Calculated properties

Bi₂O₂S (space group Pnnm), uniaxially strained by +1% along [001] | RS-DDH | computed band gap 1.5 eV